Simulation summary

Task: estimate the r2SCAN+rVV10 result for the (111̄) facet of AgInSSe (#9) (top layer Se, then In, from the bulk band edges).
Answer: ionization potential (IP) 5.7 eV

Task: estimate the HSE06 hybrid DFT result for the (210) facet of Cd₃HgTe₄ (#215) (top layer Hg (out of HgCd), then half a plane of Te, half a plane of Cd and 2 Te, from the bulk band edges).
Answer: ionization potential (IP) 5.4 eV